At the r2SCAN level, fcc Ir(111) with one adsorbed Ir atom per cell (in-plane cell area 102 Å²) (remark: not checked against measurements) shows a fraction of reflected electrons that keep their in-plane wavevector of 0.60 and a fraction of electrons reflected into another band of 0.47.
At the r2SCAN level, Si-terminated MnP-type NiSi(001) with 7.8 O atoms per nm², deposited at random and annealed (mean of 2 samples, cut with its top layer 0.59 Å above the next (Ni) layer, 103 Å² surface cell) (remark: not checked against measurements; the bare face reconstructs in this cell) shows a fraction of reflected electrons that keep their in-plane wavevector of 0.50 and a fraction of electrons reflected into another band of 0.39.